Computed values

substitutional germanium (Ge_Si) near the interface in an amorphous SiO$_{2}$-on-InGaZnO$_{4}$ stack, both layers amorphous, site in the amorphous SiO$_{2}$ film, 2.4 Å off interface 2, CN = 4 (O) by r²SCAN (remark: one site in one model; shallow levels aren't counted) => stable charge state across the a-InGaZnO$_{4}$ band gap 0.00 e